DFT results

At the r²SCAN level, TaN [P6_3/mmc] ((11-20) plane strained biaxially by -1.5%) shows a DOS near E_F (about ±0.2 eV) of 0.141 states/eV per atom, an E(ε) − E(0) of 11.21 meV per atom and a mean in-plane normal stress in the tension-positive convention of -11.21 GPa.
At the vdW-DF-C09 level, Ba2ZrNbO6 [P4/mmm] shows a DOS near E_F (about ±0.2 eV) of 0.257 states/eV per atom.